[DFT (PBEsol)] GeSiC2 (P-4m2), -1.2% biaxial strain in the (001) plane (remark: without LO-TO splitting): highest-frequency Γ mode without LO–TO splitting = 797 cm⁻¹
[DFT (PBEsol)] Ga4NP2As (Cm), +1.2% biaxial strain in the (001) plane (remark: without LO-TO splitting): highest-frequency Γ mode without LO–TO splitting = 550 cm⁻¹
[r2SCAN meta-GGA] ZrAu2 (I4/mmm), on the lattice of NbAu2 (remark: without LO-TO splitting): highest-frequency Γ mode without LO–TO splitting = 207 cm⁻¹
[DFT (PBEsol)] Y3Au2Ga (P4/mmm), +0.75% uniaxial strain along [100] (remark: without LO-TO splitting): highest-frequency Γ mode without LO–TO splitting = 168 cm⁻¹
[PET-MAD-S 1.6 (machine-learned potential)] HfNb2N3 (P-6m2) (remark: without LO-TO splitting): highest-frequency Γ mode without LO–TO splitting = 675 cm⁻¹
[HISS] SrCuAs (P63/mmc) (remark: without LO-TO splitting): highest-frequency Γ mode without LO–TO splitting = 199 cm⁻¹
[PET-OMat-S (machine-learned potential)] MoPt2 (Immm), -0.8% biaxial strain in the (100) plane (remark: without LO-TO splitting): highest-frequency Γ mode without LO–TO splitting = 182 cm⁻¹
[DFT (PBEsol)] NaSbS2 (Pm) (remark: without LO-TO splitting): highest-frequency Γ mode without LO–TO splitting = 342 cm⁻¹